Calculated properties

Crystal & System & Theory & Result \\
\hline
reactant complex of the gas-phase reaction MoH2Cp2 + Si(OOH)(OSiH3)3 → MoH(OOSi(OSiH3)3)Cp2 + H2 & singlet; second reactant: a molecular model of a hydroperoxide; surface modeled: silica & ωB97X-D3(BJ) & entropy at 298 K and 1 bar relative to the separated reactants -193.4 J/(mol K); total Hirshfeld charge on the first reactant's atoms 0.15 e \\
reactant complex of the gas-phase abstraction Ni(EtCp)2 + F → Ni(cyclo[C(CHCH3)CHCHCHCH])(EtCp) + HF & spin doublet & ωB97X-D3(BJ) & entropy at 298 K and 1 bar relative to the separated reactants -132.0 J/(mol K); Ni-F distance (additional bond between the two reactants) 1.78 Å; Ni-F Mayer bond order (additional bond between the two reactants) 0.76; total Hirshfeld charge on the first reactant's atoms 0.34 e; net spin population on the first reactant's atoms 0.95 \\
encounter complex for gas-phase conversion of Ga(C2H5)(CH3)2 and Zn(C2H5)2 into Ga(C2H5)2(CH3) and Zn(C2H5)(CH3) by ligand exchange & singlet spin state & ωB97X-D3(BJ) & entropy at 298 K and 1 bar relative to the separated reactants -194.9 J/(mol K); total Hirshfeld charge on the first reactant's atoms -0.10 e \\
reactant adduct of the vapor-phase abstraction step Al(C2H5)3 + NH2 → Al(C2H4)(C2H5)2 + NH3 & spin doublet & ωB97X-D3(BJ) & entropy at 298 K and 1 bar relative to the separated reactants -130.6 J/(mol K); Al-N distance (additional bond between the two reactants) 1.79 Å; Al-N Mayer bond order (additional bond between the two reactants) 1.16; total Hirshfeld charge on the first reactant's atoms 0.22 e; net spin population on the first reactant's atoms 0.95 \\
initial complex formed between IrH(PF3)3 and CH3CH2I in the gas phase before the oxidative-addition step that yields IrH(C2H5)I(PF3)3 & singlet spin state & ωB97X-D3(BJ) & entropy at 298 K and 1 bar relative to the separated reactants -186.4 J/(mol K); total Hirshfeld charge on the first reactant's atoms -0.24 e \\
intermediate in the formation of SiH(NH2)3 and HCl from SiHCl(NH2)2 and NH3 by vapor-phase protonolysis & singlet spin state, no reacting bonds other than H–N (old) and Si–N (new) & ωB97X-D3(BJ) & entropy at 298 K and 1 bar relative to the separated reactants -156.1 J/(mol K); total Hirshfeld charge on the first reactant's atoms -0.30 e \\
product complex of the gas-phase ligand exchange Pt(CH3)3Cp + Al(CH3)3 → Pt(CH3)4 + Al(CH3)2Cp & singlet spin state & ωB97X-D3(BJ) & entropy at 298 K and 1 bar relative to the separated reactants -225.0 J/(mol K); Pt-Al distance (additional bond between the two reactants) 2.48 Å; Pt-Al Mayer bond order (additional bond between the two reactants) 0.24; Pt-C distance (additional bond between the two reactants) 2.37 Å; Pt-C Mayer bond order (additional bond between the two reactants) 0.34; total Hirshfeld charge on the first reactant's atoms 0.05 e \\
gas-phase adduct of W(NH2)2Cl4 with NH3 preceding protonolysis to W(NH2)3Cl3 and HCl & singlet spin state & ωB97X-D3(BJ) & entropy at 298 K and 1 bar relative to the separated reactants -151.5 J/(mol K); total Hirshfeld charge on the first reactant's atoms -0.23 e \\
product complex of the gas-phase protolysis Rh(Me-amd)(CO)2 + HBr → RhBr(CO)2 + HMe-amd & singlet; HMe-amd: N,N'-dimethylacetamidine, Me-amd: N,N'-dimethylacetamidinate & ωB97X-D3(BJ) & entropy at 298 K and 1 bar relative to the separated reactants -136.6 J/(mol K); total Hirshfeld charge on the first reactant's atoms 0.26 e \\
the reactant complex of the gas-phase ligand exchange GaF3 + SiCl4 → GaClF2 + SiCl3F & singlet & ωB97X-D3(BJ) & entropy at 298 K and 1 bar relative to the separated reactants -131.2 J/(mol K); total Hirshfeld charge on the first reactant's atoms -0.28 e \\
product complex of the gas-phase protolysis Ir(cod)Cp + N2H4 → Ir(NH2NH)(cod) + CpH & singlet; cod: 1,5-cyclooctadiene & ωB97X-D3(BJ) & entropy at 298 K and 1 bar relative to the separated reactants -197.2 J/(mol K); total Hirshfeld charge on the first reactant's atoms -0.06 e \\
reactant complex of the gas-phase ligand exchange Ti(N(CH3)2)3Cp + AlH3 → TiH(N(CH3)2)3 + AlH2Cp & singlet spin state & ωB97X-D3(BJ) & entropy at 298 K and 1 bar relative to the separated reactants -184.4 J/(mol K); N-Al distance (additional bond between the two reactants) 2.01 Å; N-Al Mayer bond order (additional bond between the two reactants) 0.53; total Hirshfeld charge on the first reactant's atoms 0.35 e \\